transition-state theory on rev-vdW-DF2//r2SCAN+rVV10 gives the reaction [C7H8N]* + HfCl4 → Cl* + [C7H8N]HfCl3 at a full inhibitor layer of p-toluidine (bound by toluidine + OH* → C7H8N* + H2O; 4.2 per nm²) on a-HfO2 with a surface OH coverage of 6.7 per nm² (10 Pa gas pressure, 1.19 nm² cell) (remark: not checked against measurements; an unconfirmed saddle; one patch of a glass that a learned potential made; with estimated vibrations) an activation energy of the reaction from the adsorbed state, from the local Arrhenius slope at 250 °C of 1.29 eV, a decadic logarithm of the rate coefficient in s⁻¹ for reaction out of the adsorbed state at 250 °C of -1.4, a log10 of the backward rate constant (s⁻¹) at 250 °C of 3.0 and a log10 of the reaction probability per impingement at T = 250 °C of -15.6.

transition-state theory on optB88-vdW//r2SCAN+rVV10 gives the reaction C4H10O3P* + H2O → BuPO3H2 + OH* at a full inhibitor layer of butylphosphonic acid (bound by BuPO3H2 → PC4H10O3* + ½ H2; 5.6 per nm²) on clean TiN(100) (10 Pa gas pressure, 1.78 nm² cell) (remark: r2SCAN+rVV10 missed its lab check on layers' densities and losses; a higher saddle may lie on the way; its electronic state is in doubt) an activation energy of the reaction from the adsorbed state, from the local Arrhenius slope at 250 °C of 1.72 eV and a decadic logarithm of the rate coefficient in s⁻¹ for reaction out of the adsorbed state at 250 °C of -6.6.